Computed values

[r2SCAN+rVV10] TiN(111), with a full layer of O in the places of the next N, and H on one O in three, C atom (bonded to 3 C) of intact adsorbed benzaldehyde, coverage 1.08 per nm² (remark: an idealized termination; a bond of the surface opens): shortest C–C bond length = 1.40 Å, max. C-C bond distance = 1.46 Å, height along the surface normal, measured from the adsorbate-free slab's topmost heavy atom = 2.9 Å
[r2SCAN+rVV10] α-cristobalite SiO2(101) with 4.9 single silanols per nm², C atom (bonded to 3 C and Y; one of 3 alike) of intact adsorbed Y(MeCp)3, coverage 0.61 per nm²: shortest C–C bond length = 1.41 Å, max. C-C bond distance = 1.50 Å, C–Y bond length = 2.77 Å, height along the surface normal, measured from the adsorbate-free slab's topmost heavy atom = 3.3 Å
[r2SCAN+rVV10] adsorbate-free Al(111), C atom (bonded to 2 C and O) of intact adsorbed acetylacetone (enol), adsorption density 0.91 nm⁻²: shortest C–C bond length = 1.35 Å, max. C-C bond distance = 1.49 Å, C–O bond length = 1.36 Å, height along the surface normal, measured from the adsorbate-free slab's topmost heavy atom = 2.9 Å
[r2SCAN+rVV10] adsorbate-free Co(0001), C atom (in C7H10Pt; bonded to 3 C and Pt) of reacted Pt(MeCp)Me3 (split into C7H10Pt (on Co) and 2 × CH3 (on Co)), adsorption density 1.19 nm⁻² (remark: other products may be lower): shortest C–C bond length = 1.43 Å, max. C-C bond distance = 1.50 Å, C–Pt bond length = 2.27 Å, height along the surface normal, measured from the adsorbate-free slab's topmost heavy atom = 3.8 Å
[r2SCAN+rVV10] amorphous Si3N4 surface with 4.3 NH2 and 4.3 NH groups per nm², C atom (in C6H10; bonded to 2 C, and to N of the surface) of reacted 3-hexyne (inserted into a surface Si-N bond), adsorption density 0.86 nm⁻² (remark: one small patch, and a learned potential made the glass; the surface is metastable, as it has a lower form; other products may be lower): shortest C–C bond length = 1.35 Å, max. C-C bond distance = 1.51 Å, C–N(surf) bond length = 1.38 Å, height along the surface normal, measured from the adsorbate-free slab's topmost heavy atom = 0.3 Å
[r2SCAN+rVV10] gaseous bis(pentamethylcyclopentadienyl)strontium (Sr(C5Me5)2), C atom (bonded to 3 C and Sr; one of 10 alike), one molecule in free space: shortest C–C bond length = 1.42 Å, max. C-C bond distance = 1.50 Å, C–Sr bond length = 2.76 Å
[r2SCAN+rVV10] bare cubic TaN(100), distorted, C atom (in C5H7O; bonded to 2 C, and to Ta of the surface) of reacted acetylacetone (enol) (split into C5H7O (on Ta) and OH (on Ta)), coverage 0.65 per nm² (remark: the thin slab distorts; the surface is metastable, as it has a lower form; other products may be lower): shortest C–C bond length = 1.40 Å, max. C-C bond distance = 1.51 Å, C–Ta(surf) bond length = 2.13 Å, height along the surface normal, measured from the adsorbate-free slab's topmost heavy atom = 1.7 Å
[r2SCAN+rVV10] adsorbate-free Ru(0001), C atom (in C14H16Ru; bonded to 2 C and Ru, and to Ru of the surface) of reacted Ru(EtCp)2 (split into C14H16Ru (on Ru) and 2 × H (on Ru)), adsorption density 0.99 nm⁻² (remark: other products may be lower): shortest C–C bond length = 1.44 Å, max. C-C bond distance = 1.45 Å, C–Ru bond length = 2.24 Å, C–Ru(surf) bond length = 2.05 Å, height along the surface normal, measured from the adsorbate-free slab's topmost heavy atom = 2.0 Å
[r2SCAN+rVV10] Mo(110), with half a layer of O in threefold hollows (2×1), C atom (bonded to 3 C) of intact adsorbed benzaldehyde, coverage 0.89 per nm²: shortest C–C bond length = 1.40 Å, max. C-C bond distance = 1.48 Å, height along the surface normal, measured from the adsorbate-free slab's topmost heavy atom = 1.7 Å
[r2SCAN+rVV10] bare RuAl(110), C atom (bonded to 3 C and Ru; one of 2 alike) of intact adsorbed tricarbonyl(2,3-dimethylbutadiene)ruthenium, coverage 1.00 per nm² (remark: at best metastable, as a reacted form is lower): shortest C–C bond length = 1.42 Å, max. C-C bond distance = 1.50 Å, C–Ru bond length = 2.20 Å, height along the surface normal, measured from the adsorbate-free slab's topmost heavy atom = 4.2 Å